First-principles data

Task: estimate the TASK result for an interstitial C atom close to the interface between SiO₂ and 4H-SiC(11̄00) (1.0 Å into the amorphous SiO2 from interface 2, bonded to 1 C + 1 O at charge +2, bonded to 1 C + 1 O + 1 Si at charge -2) (remark: one site in one model; includes a wider rearrangement of the stack; the defect moves or rebonds away from this site; not converged with the cell's size; the same calculation in HSE06 missed its lab check).
Answer: ε(+2/0) − E_VBM, 4H-SiC 0.01 eV